## an O vacancy with added S near the interface of amorphous Al2O3 on amorphous InGaZn4O7, 0.2 Å into the amorphous Al2O3 from interface 1
TASK results
remark: one site in one model; one charge is only metastable; the glass itself may hold the carrier; includes a wider rearrangement of the stack; the same calculation in HSE06 missed its lab check
(+3/+2) charge transition level above the a-InGaZn4O7 VBM: -0.83 eV

## missing O atom with S added, near the boundary of amorphous HfO2 on amorphous InGaZn4O7, distance from interface 1 into the amorphous InGaZn4O7: 0.6 Å
TASK results
remark: one site in one model; a metastable level in HSE06; the glass itself may hold the carrier; includes a wider rearrangement of the stack; the same calculation in HSE06 missed its lab check
(+4/+3) charge transition level above the a-InGaZn4O7 VBM: 1.87 eV
(+3/+2) charge transition level above the a-InGaZn4O7 VBM: 0.13 eV
(+2/+1) charge transition level above the a-InGaZn4O7 VBM: 1.81 eV